DFT results

When an O atom (bonded to 1 In and 2 Ga; 3.93 Å from the defect) at an O vacancy (charge +2; the missing O was bonded to 3 Ga; nearest metals Ga at 2.2 Å, Ga at 2.3 Å, Ga at 2.3 Å, Ga at 3.4 Å and In at 3.4 Å) in amorphous In-Ga oxide (In:Ga = 1:5) is calculated with HSE06 on r2SCAN geometries (remark: such values missed their lab check; a learned potential made the glass), the ¹⁷O quadrupolar coupling constant C_Q is 4.99 MHz.